Computed values

Calculations on Ce1 Hg1 O3 Rb1 (Cmmm) with r2SCAN meta-GGA yield a density of 5.82 g/cm³, an energy above competing phases of 134 meV/atom and a cohesive energy of 4.49 eV/atom.